First-principles data

Zr2IrCo (R-3m, #166) was studied in PET-OMat-S (machine-learned potential), where its V/N equals 17.3 A^3/atom.

Within HISS+SOC, Au4Pb (I4/m, #87) (remark: doubtful: it relaxed to a cell whose proportions differ from the given one's by over 8%) is found to have a V/N of 19.6 A^3/atom.

SrCa2CuSi2O8 (P-3m1, #164) was studied in GGA-PBEsol, where its V/N equals 11.9 A^3/atom.

Within HSE, molybdenum diphosphide (Cmc21, #36) (under biaxial strain of +1.6% in the (001) plane) is found to have a V/N of 14.7 A^3/atom.